Calculated properties

* rock-salt tantalum carbide (Fm$\bar{3}$m): PBE (remark: without LO-TO splitting) highest zone-center phonon frequency 543 cm⁻¹
* Co2 Cr1 Fe1 P2 (P$\bar{6}$2m): PET-OMat-S (machine-learned potential) (remark: without LO-TO splitting) highest zone-center phonon frequency 439 cm⁻¹